Compound, Case, Method, Remark, Shortest bond length Al-Al [Å], Longest bond length Al-Al [Å], Bond length Al-Si (to the adsorbate) [Å]
uncovered (111) face of aluminum, "surface Al atom (bonded to 9 Al, and to Si of the adsorbate; 0.2 Å above the adsorbate-free surface's top heavy atom) beside the adsorbed product of the step SiH3(NiPr2) → SiH3* + NiPr2*, at a coverage of 0.91/nm²", r²SCAN+rVV10, the product may have lower forms, 2.84, 2.98, 2.49